Computed values

Cu2HfGa (space group No. 225) | Meep, on r2SCAN | extinction ratio of the wire-grid polariser at a wavelength of 365 nm: 30.0 dB | wire-grid polarizer transmittance at 365 nm: 65 %